First-principles data

| Compound | Symmetry | Theory | Result |
|---|---|---|---|
| RuC₆O₆B₂F₈ | I4/m, No. 87 | r2SCAN+rVV10 | V/N 12.5 Å³/atom |
| Gd₂GeMoO₈ | I-4, No. 82 | r2SCAN | formation energy -2.86 eV atom⁻¹ |